compound & space group & system & functional & remark & result \\
\hline
β-Ga2O3 & C2/m & Ca on Ga's site next to interstitial H, charge 0, on the Ga site with 6 O at 1.94 to 2.07 Å, atom: O with 2 Ga at 1.79 to 1.80 Å and 1 Ca at 2.15 Å, 2.2 Å from the defect & HSE06 ΔSCF on r2SCAN geometries & such values missed their lab check & O 1s BE shift referenced to the same crystallographic site in the pristine host -0.75 eV; O 1s XPS chemical shift vs. the mean of all oxygen sites in the defect-free crystal -0.62 eV \\
4H-SiC & - & Os_Si, 4H polytype, charge 0, on the Si site with 4 C at 1.89 to 1.90 Å, atom: C with 3 Si at 1.88 Å and 1 Os at 1.99 Å, 2.0 Å from the defect & PBEsol ΔSCF on r2SCAN geometries & such values missed their lab check & C 1s BE shift referenced to the same crystallographic site in the pristine host 0.17 eV; C 1s XPS chemical shift vs. the mean of all carbon sites in the defect-free crystal 0.20 eV \\